{"formula": "a-InGaZnO (In:Ga:Zn = 1:1:2)", "case": "Ga atom (with a share of the trapped electrons; neighbours O at 1.85, 1.90 and 1.93 Å; nearest metal Ga at 2.47 Å; 1.4 Å from the defect) at an O vacancy (charge 0; the missing O was bonded to 2 Ga and 1 Zn; nearest metals Ga at 1.4 Å, Ga at 1.4 Å, Zn at 2.1 Å, In at 3.1 Å and Zn at 3.2 Å)", "xc": "HSE06 ΔSCF on r2SCAN geometries", "remark": "not checked against measurements; a learned potential made the glass", "core-level Ga 2p binding-energy shift (relative to its element's mean in the defect-free film) [eV]": -0.49}